Calculated properties

the gas-phase reaction Mg(OMe)2 → Mg(OMe) + OMe
functional: ωB97M(2)//PBE0-D3(BJ)
remark: not checked against measurements
enthalpy of bond dissociation at 298 K: 376.5 kJ mol⁻¹

the gas-phase reaction BMe(OH)2 → BMe(OH) + OH
functional: r2SCAN-D4//PBE0-D3(BJ)
remark: not checked against measurements
enthalpy of bond dissociation at 298 K: 591.6 kJ mol⁻¹

gas-phase reaction TiBr2 → TiBr + Br
functional: ωB97M-V//PBE0-D3(BJ)
enthalpy of bond dissociation at 298 K: 411.4 kJ mol⁻¹
reaction Gibbs energy, Δ_rG, at T = 298 K and p = 1 bar: 376 kJ mol⁻¹
reaction Gibbs energy, Δ_rG, at T = 500 K and p = 1 bar: 350 kJ mol⁻¹
reaction Gibbs energy, Δ_rG, at T = 700 K and p = 1 bar: 324 kJ mol⁻¹

gas-phase reaction Ti(iBu)(NMe2)3 → Ti(NMe2)3 + iBu
functional: r2SCAN-D4//PBE0-D3(BJ)
enthalpy of bond dissociation at 298 K: 250.5 kJ mol⁻¹

gas-phase reaction Lu(OH)3 → Lu(OH)2 + OH
functional: ωB97M-V//PBE0-D3(BJ)
remark: not checked against measurements
enthalpy of bond dissociation at 298 K: 505.2 kJ mol⁻¹
reaction Gibbs energy, Δ_rG, at T = 298 K and p = 1 bar: 463 kJ mol⁻¹
reaction Gibbs energy, Δ_rG, at T = 500 K and p = 1 bar: 433 kJ mol⁻¹
reaction Gibbs energy, Δ_rG, at T = 700 K and p = 1 bar: 403 kJ mol⁻¹

gas-phase reaction Si(NMe2)2(OiPr)2 → Si(NMe2)2(OiPr) + OiPr
functional: PBE0-D3(BJ)
remark: not checked against measurements
enthalpy of bond dissociation at 298 K: 491.6 kJ mol⁻¹
ΔS_rxn at 298 K and 1 bar: 210 J/(mol K)

gas-phase reaction SiF(NMe2)3 → SiF(NMe2)2 + NMe2
functional: ωB97M(2)//PBE0-D3(BJ)
remark: not checked against measurements
enthalpy of bond dissociation at 298 K: 428.7 kJ mol⁻¹

the gas-phase reaction Ru(C6H6)(C4H6) → Ru(C4H6) + C6H6, C4H6: butadiene
functional: r2SCAN-D4//PBE0-D3(BJ)
remark: not checked against measurements
enthalpy of bond dissociation at 298 K: 305.0 kJ mol⁻¹

gas-phase reaction In(Me-amd)3 → In(Me-amd)2 + Me-amd, Me-amd: N,N'-dimethylacetamidinato
functional: PBE0-D3(BJ)
remark: not checked against measurements
enthalpy of bond dissociation at 298 K: 309.1 kJ mol⁻¹
ΔS_rxn at 298 K and 1 bar: 199 J/(mol K)

the gas-phase reaction CH3F → CH2F + H
functional: r2SCAN-D4//PBE0-D3(BJ)
enthalpy of bond dissociation at 298 K: 400.1 kJ mol⁻¹

gas-phase reaction Ge(vinyl)Cl3 → GeCl3 + vinyl
functional: r2SCAN-D4//PBE0-D3(BJ)
remark: not checked against measurements
enthalpy of bond dissociation at 298 K: 322.6 kJ mol⁻¹

gas-phase reaction Mo(OEt)6 → Mo(OEt)5 + OEt
functional: r2SCAN-D4//PBE0-D3(BJ)
remark: not checked against measurements
enthalpy of bond dissociation at 298 K: 245.8 kJ mol⁻¹

the gas-phase reaction BiH2(NMe2) → BiH2 + NMe2
functional: r2SCAN-D4//PBE0-D3(BJ)
remark: not checked against measurements
enthalpy of bond dissociation at 298 K: 144.5 kJ mol⁻¹

gas-phase reaction TeH(iBu) → TeH + iBu
functional: ωB97M(2)//PBE0-D3(BJ)
remark: spin-orbit coupling is treated only roughly
enthalpy of bond dissociation at 298 K: 223.4 kJ mol⁻¹

gas-phase reaction Zr(CF3)(NMe2)3 → Zr(NMe2)3 + CF3
functional: CCSD(T)//PBE0-D3(BJ)
remark: not checked against measurements
enthalpy of bond dissociation at 298 K: 339.9 kJ mol⁻¹

gas-phase reaction TiEt4 → TiEt3 + Et
functional: ωB97M(2)//PBE0-D3(BJ)
enthalpy of bond dissociation at 298 K: 255.9 kJ mol⁻¹

the gas-phase reaction Zr(OSiMe3)4 → Zr(OSiMe3)3 + OSiMe3
functional: r2SCAN-D4//PBE0-D3(BJ)
remark: not checked against measurements
enthalpy of bond dissociation at 298 K: 541.6 kJ mol⁻¹

gas-phase reaction BiMe2(tBu) → BiMe2 + tBu
functional: CCSD(T)//PBE0-D3(BJ)
remark: not checked against measurements
enthalpy of bond dissociation at 298 K: 192.7 kJ mol⁻¹

the gas-phase reaction MgH2 → MgH + H
functional: r2SCAN-D4//PBE0-D3(BJ)
remark: not checked against measurements
enthalpy of bond dissociation at 298 K: 280.9 kJ mol⁻¹

the gas-phase reaction Ru(allyl)2(CO)2 → Ru(allyl)2(CO) + CO
functional: ωB97M-V//PBE0-D3(BJ)
remark: this method missed its lab check
enthalpy of bond dissociation at 298 K: 149.5 kJ mol⁻¹
reaction Gibbs energy, Δ_rG, at T = 298 K and p = 1 bar: 103 kJ mol⁻¹
reaction Gibbs energy, Δ_rG, at T = 500 K and p = 1 bar: 70 kJ mol⁻¹
reaction Gibbs energy, Δ_rG, at T = 700 K and p = 1 bar: 37 kJ mol⁻¹

gas-phase reaction Cr(CO)5(N2) → Cr(CO)4(N2) + CO
functional: r2SCAN-D4//PBE0-D3(BJ)
remark: this method missed its lab check
enthalpy of bond dissociation at 298 K: 176.9 kJ mol⁻¹

gas-phase reaction AuMe3(SMe2) → AuMe3 + Me2S
functional: CCSD(T)//PBE0-D3(BJ)
enthalpy of bond dissociation at 298 K: 116.9 kJ mol⁻¹

gas-phase reaction Mo(NtBu)2F2 → Mo(NtBu)2F + F
functional: PBE0-D3(BJ)
enthalpy of bond dissociation at 298 K: 520.6 kJ mol⁻¹
ΔS_rxn at 298 K and 1 bar: 156 J/(mol K)

the gas-phase reaction WOCl4(C2H4) → WOCl4 + C2H4
functional: r2SCAN-D4//PBE0-D3(BJ)
remark: this method missed its lab check; a ligand is only loosely held
enthalpy of bond dissociation at 298 K: 22.6 kJ mol⁻¹